DFT results

Mo(110) (clean surface), surface Mo atom (bonded to 10 Mo, and to N of the adsorbate; 0.1 Å above the adsorbate-free surface's top heavy atom; one of 4 alike) beside the adsorbed product of the step N2H4 → NH2* + NH2* (N2H4 dissociates at its N-N bond), θ = 0.89 nm⁻²; r²SCAN ΔSCF on r²SCAN+rVV10 geometries (remark: the product may have lower forms); core-level Mo 3d5/2 binding energy (from the Fermi level, calibrated to one measured line) 227.75 eV; core-level Mo 3d5/2 binding-energy shift (relative to the substrate's own line) -0.15 eV; initial-state part of the Mo 3d5/2 shift (relative to the substrate's own line) -0.04 eV; final-state (screening) part of the Mo 3d5/2 shift (relative to the substrate's own line) -0.11 eV